DFT results

At the DFT (r2SCAN) level, UPa₂Li₃S₆ (space group C2/m) shows a shortest Li–S bond length of 2.69 angstrom, a shortest Pa–S bond length of 2.77 angstrom and a shortest U–S bond length of 2.79 angstrom. According to DFT (r2SCAN), Pd₆Ba₂P₃ (space group P6̄2m) has a shortest Pd–P bond length of 2.40 angstrom and a shortest Ba–Pd bond length of 3.13 angstrom.